Computed values

H at an interstitial site in amorphous In-Ti oxide (In:Ti = 5:1 at. ratio), number of atoms: 155, sample index: 1 by HSE06 + transition-state theory with r2SCAN prefactors (remark: a learned potential made the glass; the activation energy is too high, to judge by measurements on In-Ga-Zn oxides; the highest saddle's energy is only estimated) → log10 of the defect's diffusivity in cm²/s (charge +1, at 100 °C) -18.9, log10 of the defect's diffusivity in cm²/s (charge +1, at 200 °C) -15.1, log10 of the defect's diffusivity in cm²/s (charge +1, at 300 °C) -12.6, log10 of the defect's diffusivity in cm²/s (charge +1, at 400 °C) -10.9
H at an interstitial site in amorphous In-Sn oxide (In:Sn = 5:1 at. ratio), number of atoms: 155, sample index: 6 by DD-PBE0 + transition-state theory with r2SCAN prefactors (remark: a learned potential made the glass; the activation energy is too high, to judge by measurements on In-Ga-Zn oxides) → log10 of the defect's diffusivity in cm²/s (charge +1, at 100 °C) -17.1, log10 of the defect's diffusivity in cm²/s (charge +1, at 200 °C) -13.8, log10 of the defect's diffusivity in cm²/s (charge +1, at 300 °C) -11.6, log10 of the defect's diffusivity in cm²/s (charge +1, at 400 °C) -10.0
H at an interstitial site in amorphous In-Mg oxide (In:Mg = 5:1 at. ratio), number of atoms: 145, sample index: 4 by HSE06 + transition-state theory with r2SCAN prefactors (remark: a learned potential made the glass; the activation energy is too high, to judge by measurements on In-Ga-Zn oxides) → log10 of the defect's diffusivity in cm²/s (charge +1, at 100 °C) -14.0, log10 of the defect's diffusivity in cm²/s (charge +1, at 200 °C) -11.4, log10 of the defect's diffusivity in cm²/s (charge +1, at 300 °C) -9.7, log10 of the defect's diffusivity in cm²/s (charge +1, at 400 °C) -8.5
oxygen vacancy (V_O) in amorphous indium gallium zinc oxide with In:Ga:Zn = 1:3:2, number of atoms: 168, sample index: 1 by DD-PBE0 + transition-state theory with r2SCAN prefactors (remark: a learned potential made the glass; not checked against measurements; corrected for the glass's own relaxation) → log10 of the defect's diffusivity in cm²/s (charge +2, at 100 °C) -23.2, log10 of the defect's diffusivity in cm²/s (charge +2, at 200 °C) -18.5, log10 of the defect's diffusivity in cm²/s (charge +2, at 300 °C) -15.6, log10 of the defect's diffusivity in cm²/s (charge +2, at 400 °C) -13.5